We ran r²SCAN+rVV10 on rescaled rev-vdW-DF2 geometries on subsurface interstitial S under the Si/Ti-terminated C54-TiSi<sub>2</sub>(131) surface (a < b < c, areal density 1.4 S nm⁻², lowest-energy site between 2.15 and 4.3 Å deep) (remark: the same calculation in rev-vdW-DF2 missed its lab check on pure metals; a host atom moved far off its site; metastable, as a structure with a displaced host atom lies over 1 eV lower) and found that its energy change on absorbing S from H<sub>2</sub>S(g) and releasing H<sub>2</sub>(g) (negative if energetically favourable) is 2.80 eV and its energy relative to adsorbed S is 5.20 eV. We ran rev-vdW-DF2 on F absorbed interstitially just under the (10-10) surface of Ru (F in its lowest-energy position at 2.15–4.3 Å depth, 1.4 atoms nm⁻²) (remark: this method missed its lab check on pure metals) and found that its absorption energy of fluorine with respect to gaseous HF minus half a molecule of H<sub>2</sub> (negative values are exothermic) is 5.86 eV and its energy relative to adsorbed F is 6.55 eV.